Computed values

Cs<sub>3</sub>BrCl<sub>2</sub> (space group P-3m1, No. 164) by DFT-r2SCAN (remark: doubtful: it includes the strain energy of another functional's geometry) → energy of mixing from CsCl and CsBr in the Pm-3m structure 6.545 meV/atom